First-principles data

compound & system & method & remark & result \\
\hline
amorphous In2O3 & O atom (bonded to 3 In; 3.81 Å from the defect) (the higher in coupling of 2 such) at interstitial H (charge -1; as a hydroxyl; nearest metals In at 2.6 Å, In at 2.7 Å, In at 2.8 Å, In at 2.8 Å and In at 3.1 Å) & HSE06 on r2SCAN geometries & such values missed their lab check; a learned potential made the glass; it may ionize in a larger cell; metals trap two of the electrons, and in HSE06 such forms are almost never as stable as charge +1; includes a lasting rearrangement of the glass & electric quadrupole coupling constant C_Q of the O-17 nucleus 4.93 MHz \\
CH$_3$CH$_2$CH$_3$/NiSi$_2$(111) (Si-terminated) & - & detailed balance with unit sticking on optB88-vdW//rev-vdW-DF2 & the same calculation in rev-vdW-DF2 missed its lab check on binding energies & log10 of the rate constant for desorption in s⁻¹ at 200 °C 11.8; log10 of the rate constant for desorption in s⁻¹ at 300 °C 12.3; log10 of the rate constant for desorption in s⁻¹ at 400 °C 12.6 \\